C11H17NO4 in Cc was studied in r²SCAN+rVV10, where its C 2p orbital occupancy per atom equals 2.8, its band center ε_2p − E_VBM of occupied C states equals -4.16 eV, its H 1s orbital occupancy per atom equals 0.8, its band center ε_1s − E_VBM of occupied H states equals -5.28 eV, its O 2p orbital occupancy per atom equals 4.6 and its band center ε_2p − E_VBM of occupied O states equals -3.47 eV.
Within DFT-r2SCAN, Pt9Ga2Sb in P4/mmm is found to have a Pt 5d orbital occupancy per atom of 9.0, a platinum 5d band centre (filled states only, Fermi level at zero) of -3.57 eV, a Ga 4s orbital occupancy per atom of 1.3, a gallium 4s band centre (filled states only, Fermi level at zero) of -7.04 eV, a Ga 4p orbital occupancy per atom of 2.1 and a gallium 4p band centre (filled states only, Fermi level at zero) of -5.14 eV.
monoclinic YNi4 in C2/m, No. 12 was studied in DFT-r2SCAN, where its Y 4d orbital occupancy per atom equals 2.3, its yttrium 4d band centre (filled states only, Fermi level at zero) equals -2.72 eV, its Ni 3d orbital occupancy per atom equals 8.9 and its nickel 3d band centre (filled states only, Fermi level at zero) equals -1.89 eV.
Within r²SCAN+U, ZnCoTi(PO4)3 in R3c is found to have a Zn 3d orbital occupancy per atom of 10, a band center ε_3d − E_VBM of occupied Zn states of -4.39 eV, a Co 3d orbital occupancy per atom of 6.7, a band center ε_3d − E_VBM of occupied Co states of -4.62 eV, a Ti 3d orbital occupancy per atom of 1.9 and a band center ε_3d − E_VBM of occupied Ti states of -4.13 eV.
Within r²SCAN+rVV10, Sr3TlBi2 in Immm is found to have a Bi 6p orbital occupancy per atom of 4.6 and a bismuth 6p band centre (filled states only, Fermi level at zero) of -1.34 eV.
Within DFT-r2SCAN, trigonal Ba3Au2 in P-3m1, No. 164 is found to have a Ba 5p orbital occupancy per atom of 6.0, a barium 5p band centre (filled states only, Fermi level at zero) of -14.53 eV, an Au 5d orbital occupancy per atom of 9.8 and a gold 5d band centre (filled states only, Fermi level at zero) of -4.68 eV.
trigonal Ti2Fe4Al3 in P-3m1, No. 164 was studied in DFT-r2SCAN, where its Ti 3d orbital occupancy per atom equals 2.9, its titanium 3d band centre (filled states only, Fermi level at zero) equals -2.17 eV, its Fe 3d orbital occupancy per atom equals 7.0, its iron 3d band centre (filled states only, Fermi level at zero) equals -1.76 eV, its Al 3p orbital occupancy per atom equals 2.5 and its aluminum 3p band centre (filled states only, Fermi level at zero) equals -3.55 eV.
monoclinic Sc4SiPTe2 in P2/m, No. 10 was studied in DFT-r2SCAN, where its Te 5s orbital occupancy per atom equals 1.7, its tellurium 5s band centre (filled states only, Fermi level at zero) equals -12.18 eV, its Te 5p orbital occupancy per atom equals 4.7 and its tellurium 5p band centre (filled states only, Fermi level at zero) equals -3.79 eV.
Within DFT-r2SCAN, tetragonal PdPt12Zn3 in P4/mmm, No. 123 is found to have a Pd 4d orbital occupancy per atom of 9.2, a palladium 4d band centre (filled states only, Fermi level at zero) of -2.87 eV, a Pt 5d orbital occupancy per atom of 9.0, a platinum 5d band centre (filled states only, Fermi level at zero) of -3.36 eV, a Zn 3d orbital occupancy per atom of 10 and a zinc 3d band centre (filled states only, Fermi level at zero) of -7.19 eV.
orthorhombic Y2Cu2Ga3 in Cmcm, No. 63 was studied in DFT-r2SCAN, where its Y 4d orbital occupancy per atom equals 2.1, its yttrium 4d band centre (filled states only, Fermi level at zero) equals -2.11 eV, its Cu 3d orbital occupancy per atom equals 9.7, its copper 3d band centre (filled states only, Fermi level at zero) equals -3.09 eV, its Ga 4s orbital occupancy per atom equals 1.1 and its gallium 4s band centre (filled states only, Fermi level at zero) equals -6.56 eV.
Within r²SCAN+rVV10, monoclinic CeSe2I2 in C2/m, No. 12 is found to have a Ce 5d orbital occupancy per atom of 2.2, a Ce 4f orbital occupancy per atom of 1.1, a band center ε_4f − E_VBM of occupied Ce states of -0.71 eV, a Se 4p orbital occupancy per atom of 4.1, a band center ε_4p − E_VBM of occupied Se states of -2.31 eV and an I 5p orbital occupancy per atom of 5.2.
Within r²SCAN+rVV10, triclinic C12H11Cl2HgNO3 in P-1, No. 2 is found to have a C 2p orbital occupancy per atom of 2.7, a band center ε_2p − E_VBM of occupied C states of -5.27 eV, an O 2p orbital occupancy per atom of 4.3, a band center ε_2p − E_VBM of occupied O states of -4.63 eV, a Cl 3p orbital occupancy per atom of 5.6 and a band center ε_3p − E_VBM of occupied Cl states of -1.99 eV.
Within DFT-r2SCAN, cubic Cs2LiCo(CN)6 in Fm-3m, No. 225 is found to have a Cs 5p orbital occupancy per atom of 6.0, a band center ε_5p − E_VBM of occupied Cs states of -6.36 eV, a Co 3d orbital occupancy per atom of 7.6, a band center ε_3d − E_VBM of occupied Co states of -1.59 eV, a C 2p orbital occupancy per atom of 2.6 and a band center ε_2p − E_VBM of occupied C states of -2.78 eV.
monoclinic C5H3N3OS in C2/c, No. 15 was studied in r²SCAN+rVV10, where its C 2p orbital occupancy per atom equals 2.6, its band center ε_2p − E_VBM of occupied C states equals -4.55 eV, its H 1s orbital occupancy per atom equals 0.7, its band center ε_1s − E_VBM of occupied H states equals -5.94 eV, its O 2p orbital occupancy per atom equals 4.6 and its band center ε_2p − E_VBM of occupied O states equals -3.42 eV.
monoclinic La6NiRu2Cl3 in C2/m, No. 12 was studied in r²SCAN+rVV10, where its Ru 4d orbital occupancy per atom equals 7.4, its ruthenium 4d band centre (filled states only, Fermi level at zero) equals -1.92 eV, its Cl 3p orbital occupancy per atom equals 5.4 and its chlorine 3p band centre (filled states only, Fermi level at zero) equals -6.11 eV.
Within DFT-r2SCAN, monoclinic Ba8RhPt2Au in P2/m, No. 10 is found to have a Ba 5p orbital occupancy per atom of 6.0, a barium 5p band centre (filled states only, Fermi level at zero) of -14.13 eV, a Rh 4d orbital occupancy per atom of 9.1, a rhodium 4d band centre (filled states only, Fermi level at zero) of -1.63 eV, a Pt 5d orbital occupancy per atom of 9.5 and a platinum 5d band centre (filled states only, Fermi level at zero) of -2.87 eV.
Within r²SCAN+rVV10, orthorhombic PdVTe2 in Pmna, No. 53 is found to have a Pd 4d orbital occupancy per atom of 9.3, a palladium 4d band centre (filled states only, Fermi level at zero) of -3.69 eV, a V 3d orbital occupancy per atom of 3.8, a vanadium 3d band centre (filled states only, Fermi level at zero) of -1.62 eV, a Te 5s orbital occupancy per atom of 1.8 and a tellurium 5s band centre (filled states only, Fermi level at zero) of -11.56 eV.
Within r²SCAN+rVV10, rhombohedral Rb8AuI4Cl3 in R-3m, No. 166 is found to have a Cl 3p orbital occupancy per atom of 5.8 and a band center ε_3p − E_VBM of occupied Cl states of -1.71 eV.
Within DFT-r2SCAN, tetragonal PdAl2 in I4/mmm, No. 139 is found to have a Pd 4d orbital occupancy per atom of 9.3, a palladium 4d band centre (filled states only, Fermi level at zero) of -4.60 eV, an Al 3p orbital occupancy per atom of 2.2 and an aluminum 3p band centre (filled states only, Fermi level at zero) of -4.71 eV.
Within r²SCAN+rVV10, NiBi4 in P4/nbm is found to have a Ni 3d orbital occupancy per atom of 8.9, a nickel 3d band centre (filled states only, Fermi level at zero) of -1.87 eV, a Bi 6s orbital occupancy per atom of 1.9, a bismuth 6s band centre (filled states only, Fermi level at zero) of -10.98 eV, a Bi 6p orbital occupancy per atom of 3.1 and a bismuth 6p band centre (filled states only, Fermi level at zero) of -3.14 eV.
Within DFT-r2SCAN, Ba6PtTi5O18 in P3m1 is found to have an O 2p orbital occupancy per atom of 5.1 and a band center ε_2p − E_VBM of occupied O states of -2.54 eV.
Within DFT-r2SCAN, tetragonal YSc2Ni2 in P4/mbm, No. 127 is found to have an Y 4d orbital occupancy per atom of 2.4, an yttrium 4d band centre (filled states only, Fermi level at zero) of -1.74 eV, a Sc 3d orbital occupancy per atom of 1.8, a scandium 3d band centre (filled states only, Fermi level at zero) of -1.81 eV, a Ni 3d orbital occupancy per atom of 8.9 and a nickel 3d band centre (filled states only, Fermi level at zero) of -1.99 eV.
Within DFT-r2SCAN, monoclinic CuAuTe2Se2 in P2/c, No. 13 is found to have a Cu 3d orbital occupancy per atom of 9.7, a copper 3d band centre (filled states only, Fermi level at zero) of -2.48 eV, an Au 5d orbital occupancy per atom of 9.5, a gold 5d band centre (filled states only, Fermi level at zero) of -4.86 eV, a Te 5s orbital occupancy per atom of 1.9 and a tellurium 5s band centre (filled states only, Fermi level at zero) of -11.43 eV.
Within DFT-r2SCAN, orthorhombic YNiGa4 in Cmcm, No. 63 is found to have an Y 4d orbital occupancy per atom of 2.2, an yttrium 4d band centre (filled states only, Fermi level at zero) of -2.88 eV, a Ni 3d orbital occupancy per atom of 8.9, a nickel 3d band centre (filled states only, Fermi level at zero) of -2.43 eV, a Ga 4s orbital occupancy per atom of 1.1 and a gallium 4s band centre (filled states only, Fermi level at zero) of -6.65 eV.